Calculated properties

With hybrid DFT (HSE06), we obtain for AcAg2HgF8 (P-1) a theoretical Eg of 0.1 eV.
With hybrid DFT (HSE06), we obtain for MgCoO3 (P-1, no. 2) a theoretical Eg of 2.8 eV.
Calculations on KSbF5 (Cm, no. 8) with hybrid DFT (HSE06) yield a theoretical Eg of 4.7 eV.
With r²SCAN+rVV10, we obtain for Tl2PdI2Cl4 (C2/m, no. 12) a theoretical Eg of 0.6 eV.
Calculations on Sc3Cu4Sn4 (Immm) with DFT (r2SCAN) yield a theoretical Eg of 0.0 eV.
Calculations on Th2OsPt3Si4 (P-4m2, no. 115) with hybrid DFT (HSE06) yield a theoretical Eg of 0.0 eV.
With hybrid DFT (HSE06), we obtain for Ra2Cu2VF12 (P-1, no. 2) a theoretical Eg of 3.2 eV.
Calculations on Ba3Gd2IrO9 (P-3m1) with hybrid DFT (HSE06) yield a theoretical Eg of 1.7 eV.